Calculated properties

bare TiO$_2$ anatase (101) surface, surface Ti atom (bonded to 5 O, and to Cl of the adsorbate; 0.8 Å below the adsorbate-free surface's top heavy atom; one of 2 alike) beside intact adsorbed MoOCl4, surface concentration Γ = 0.86 nm⁻² by HSE06 ΔSCF on r2SCAN+rVV10 geometries (remark: its lab check passed, but had no case like this; partly dissociated, with a bond stretched by over 18%; at best metastable, as a reacted form is lower; less sure for a transition metal in a compound) → core-level Ti 2p3/2 binding-energy shift (relative to the substrate's own line) -0.15 eV